First-principles data

formula & system & functional & remark & result \\
\hline
Tl-doped Si3Ge (P-4m2, 2.08% of Si sites substituted, 7.5×10²⁰ cm⁻³) & ordered alloy, neutral dopants (periodic supercell), site neighbored by 2 Si and 2 Ge, pristine r2SCAN lattice, site symmetry mm2, spin-orbit coupling excluded & TASK on r2SCAN geometries & not checked against measurements; another form is close in energy, and other methods may prefer it & spectral weight kept by the unfolded band (at the Fermi surface) 66 %; share of the band on Tl (at the Fermi surface) 9.8 %; share of the band on the replaced atom before doping (at the Fermi surface) 1.4 % \\
Zn2SnO4 (P4122):Ti_Zn 12.5%, 3.1×10²¹ cm⁻³ & ordered neutral dopants, site CN = 6 (O neighbors), undoped-host lattice (r2SCAN), w/o SOC & r2SCAN meta-GGA & not checked against measurements & spectral weight kept by the unfolded band (at the Fermi surface) 79 %; share of the band on Ti (at the Fermi surface) 12 %; share of the band on the replaced atom before doping (at the Fermi surface) 1.9 % \\